First-principles data

Task: estimate the SevenNet-0+D3(BJ) (machine-learned potential) result for A-Gd2O3 ([0001] axis strained uniaxially by +2.4%).
Answer: energy difference ΔE with respect to the unstrained lattice 2.878 meV per atom and tension-positive uniaxial stress 2.796 GPa

Task: estimate the DFT-LDA result for hexagonal Pd2In in #194.
Answer: calculated electronic band gap 0.0 eV